compound; symmetry; method; remark; result
Y2GeWO8; I-4; HSE06; -; "theoretical Eg (direct) 4.83 eV; theoretical E_gap with SO coupling 4.57 eV; theoretical SOC-corrected minimum direct gap 4.80 eV"
Rb2PbCl2F4; I4/mmm; HSE06; -; "theoretical Eg (direct) 4.46 eV; theoretical E_gap with SO coupling 4.38 eV; theoretical SOC-corrected minimum direct gap 4.46 eV"
RbCuThSe₃ (rubidium copper thorium selenide); Cmcm; r2SCAN+rVV10; -; "theoretical Eg (direct) 1.97 eV; theoretical E_gap with SO coupling 1.90 eV"
C₁₀H₁₄N₃O₈P; P1̄; HSE06; -; "theoretical Eg (direct) 3.02 eV; theoretical E_gap with SO coupling 3.02 eV"
Ca2NiTiO6; R-3; HSE06; -; "theoretical Eg (direct) 2.10 eV; theoretical E_gap with SO coupling 2.06 eV"
La₆IrCl₁₁ (lanthanum iridium chloride); C2/m; HSE06; -; "theoretical Eg (direct) 1.42 eV; theoretical E_gap with SO coupling 1.32 eV; theoretical SOC-corrected minimum direct gap 1.40 eV"
C₁₀H₉ClN₂O₄; Pc; HSE06; -; "theoretical Eg (direct) 3.73 eV; theoretical E_gap with SO coupling 3.72 eV"
BaCaFeN₂ (barium calcium iron nitride); C2/m; HSE06; -; theoretical Eg (direct) 1.73 eV
Li₃LaY₂Se₆ (lithium lanthanum yttrium selenide); C2/m; HSE06; -; "theoretical Eg (direct) 2.94 eV; theoretical E_gap with SO coupling 2.35 eV"
UTiCl₆ (uranium titanium chloride); C2/m; HSE06; -; theoretical Eg (direct) 0.96 eV
Cs₂LiInP₂ (cesium lithium indium phosphide); Ibam; HSE06; -; "theoretical Eg (direct) 1.97 eV; theoretical E_gap with SO coupling 1.89 eV"
Ba₂Sb₃ (barium antimonide); P2₁/c; r2SCAN+rVV10; -; "theoretical Eg (direct) 0.70 eV; theoretical E_gap with SO coupling 0.50 eV"
C10H12Cl2N4O2Zn; P-1; r2SCAN+rVV10; -; theoretical Eg (direct) 3.26 eV
LaCrWO₆ (lanthanum chromium tungsten oxide); P3̄1c; HSE06; -; "theoretical Eg (direct) 3.78 eV; theoretical E_gap with SO coupling 3.59 eV"
Ag₂Nb₂(P₂O₇)₃; P6₃/m; HSE06; -; "theoretical Eg (direct) 2.60 eV; theoretical E_gap with SO coupling 2.50 eV"
C₁₂H₄₄Cl₁₂In₂N₆O₄; P1̄; r2SCAN+rVV10; -; theoretical Eg (direct) 4.58 eV
Zn(H2PO2)2; Pmma; HSE06; -; "theoretical Eg (direct) 5.95 eV; theoretical E_gap with SO coupling 5.76 eV"
KZnMnBr5; C2/c; HSE06; -; theoretical Eg (direct) 4.48 eV
CuSnH₂F₈; P1̄; HSE06; -; "theoretical Eg (direct) 5.21 eV; theoretical E_gap with SO coupling 5.11 eV"
Na2FePdO4; P2/m; HSE06; -; theoretical Eg (direct) 1.10 eV
Pb2GeBr6; P-31m; r2SCAN+rVV10; -; "theoretical Eg (direct) 2.46 eV; theoretical E_gap with SO coupling 2.12 eV"
KDP-type ADA; -; r²SCAN; -; theoretical Eg (direct) 4.92 eV
PrZn₃P₃ (praseodymium zinc phosphide); P6₃/mmc; HSE06; 4f levels left out; theoretical Eg (direct) 1.64 eV
MnHfSe₄ (manganese hafnium selenide); P2/m; HSE06; -; theoretical Eg (direct) 0.47 eV